DFT results

HSE06 run on zinc-blende InAs (space group F-43m), interstitial Au (remark: a lower state may be missing; this method missed its lab check) finished: maximum stable charge state = 1 e, lower end of the stable charge-state range = 0.00 e
rev-vdW-DF2 run on amorphous SiO2 with a surface OH density of 4.1 nm⁻², band of the O-H stretch of hydrogen-bonded OH bonded to Si (the higher in wavenumber of 2 such; one mode per cell) at the reacting site after the step O-H* + O-Hf(C5H5)(NMe2)2* → (O)2Hf(C5H5)(NMe2)* + HNMe2 (earlier: HfCp(NMe2)3 binds at O-H and loses NMe2 as HNMe2), in-plane cell area of 1.5 nm² (remark: not checked against measurements; one small patch, and a learned potential made the glass; the product may have lower forms) finished: infrared intensity per cell for polarization perpendicular to the surface = 19 km/mol
PBEsol + Landauer transport run on bcc Mo(110) / one sheet of h-BN / bcc Mo(110) junction, listed bottom to top, matched 7:9:7 in surface cells, largest strain 1.3%, twist angles 6° then 6° between close-packed rows of neighbouring layers, using the sheet's zigzag rows (remark: the same calculation in r2SCAN missed its lab check on sharp joins of pure metals; an idealized interface; a layer is distorted or partly rebuilt) finished: area-normalized resistance = 4.31 fΩ m², mean reflection coefficient for electrons = 83.9 %, Landauer G/A = 0.1948 ×10¹⁵ S/m²
detailed balance with unit sticking on RPBE//rev-vdW-DF2 run on atomic Cl adsorbed on Si/Ti-terminated Ti5Si3(0001) (remark: the same calculation in rev-vdW-DF2 missed its lab check on binding energies; its magnetic state may differ from rev-vdW-DF2's; the program warned about an electronic state) finished: log10(k_des/s⁻¹) at 200 °C = -32.2, log10(k_des/s⁻¹) at 300 °C = -24.1, log10(k_des/s⁻¹) at 400 °C = -18.3